Simulation summary

rVV10 run on GeO (space group P4/nmm) finished: V/N = 15.0 A^3/atom